Calculated properties

r2SCAN+rVV10 run on single Ag atom on suspended pristine single-layer 1H-WSe2, 2% biaxial tension applied (remark: not checked against measurements) finished: through-sheet diffusion barrier from where the atom lands = 3.25 eV
r2SCAN+rVV10 run on In4AsP3 in P-43m, interstitial Zn, an ordered alloy (remark: a lower state may be missing; the spin is unsure) finished: number of unpaired electrons (q = +2) = 0.0, number of unpaired electrons (q = +1) = 1, Zn local moment for q = +1 (PAW sphere) = 0.18 μ_B